Computed values

SCAN gives half-Heusler ZrRhBi (under biaxial strain of -2% in the (001) plane) an average volume per atom of 21.1 Å³/atom.

vdW-DF2 gives chalcopyrite zinc silicon phosphide (ε_[110] = -3%, uniaxial) an average volume per atom of 20.1 Å³/atom.